First-principles data

Q: What does DFT (PBE) give for CdZnO2 (P3m1) (-2.4% biaxial strain in the (0001) plane)?
A: The lowest optical phonon at the zone centre (negative if imaginary) is 63.78 cm⁻¹.

Experimentally, Cs2SiF6 (Fm-3m) has a refractive index of 1.391 (cubic, at 589 nm).
Q: What does BLYP give for Cs₂SiF₆ (No. 225)?
A: The mean electronic relative permittivity is 2.024, the long-wavelength refractive index (mean over directions) is 1.423 and the birefringence (extraordinary less ordinary index) is 0.000.